Simulation summary

| Crystal | System | Functional | Remark | Lower bound on log10(r_uptake on W(110) / r_uptake on SiOCH) at 150 °C | Upper bound on log10 of the uptake-rate ratio, W(110) to SiOCH, at 150 °C |
|---|---|---|---|---|---|
| bare W(110) versus methylated amorphous SiO2 (a model of SiOCH), with 2.8 Si-CH3 and 1.4 OH per nm² | initial uptake of bis(ethylcyclopentadienyl)ruthenium after the inhibitor aniline (100 Pa; a full layer wherever it stays), precursor partial pressure 10 Pa | transition-state theory on optB88-vdW//r2SCAN+rVV10 (no better than guessing on published processes) | r2SCAN+rVV10 missed its lab check on sticking probabilities; first steps on ideal surfaces, not a film's selectivity; one patch of a glass that a learned potential made; the limits are for a further step that takes 1 s or no time; the slab may have a lower form; this approach missed its lab check on selectivity; uptake on SiOCH is rough; uptake on W(110) may be too high | 14.4 | 18.1 |